| crystal | symmetry | system | functional | remark | lattice thermal conductivity at room temperature with a boundary scattering length of 20 nm [W/mK] | lattice thermal conductivity at room temperature with a boundary scattering length of 100 nm [W/mK] | lattice thermal conductivity at room temperature with a boundary scattering length of 1000 nm [W/mK] |
|---|---|---|---|---|---|---|---|
| beta-Si3N4 | P63/m | Fe_Si, orientation-averaged, defect charge -1, spin moment 5 μ_B, concentration 1·10²⁰ cm⁻³, neglecting scattering by free electrons and holes | PBEsol (partly with r²SCAN force constants) + T-matrix and Boltzmann transport | the same calculation in r2SCAN missed its lab check on dopants that give free carriers; the defect's scattering is probably a little low; leaves out scattering by the defect's spin or reorientation; this method makes the pure crystal's conductivity far too high | 16.4 | 30.3 | 51.9 |